DFT results

compound & system & method & remark & result \\
\hline
CuAu-type In₀.₅Ga₀.₅As & S(As)–V(As) center, In and Ga in alternate (001) planes (the real alloy is mostly random), charge 0, atom: S with 2 Ga at 2.41 to 2.42 Å and 1 In at 2.58 Å, part of the defect & r2SCAN ΔSCF & such values missed their lab check, which had only other elements; one k-point can split like atoms by about 0.3 eV & S 2p core-level shift with respect to S_As in the +1 charge state -0.64 eV; initial-state S 2p binding-energy shift with respect to the S_As defect with charge +1 -0.73 eV; final-state relaxation contribution to the S 2p BE shift (reference: S on the As sublattice at charge +1) 0.09 eV \\
a-HfO₂ on monolayer MoS₂ & S atom (bonded to 3 Mo at 2.35 to 2.36 Å; 3.2 Å from the defect's centre; 1.5 Å into the monolayer MoS2 from the other interface) at an S vacancy (charge 0; 1.5 Å into the monolayer MoS2 from the interface) in a stack & HSE06 ΔSCF on HSE06+D3(BJ) geometries & atoms' shifts narrowly missed their lab check; one small model of the interface & S 2p chemical shift relative to the same atom in the absence of the defect -0.06 eV \\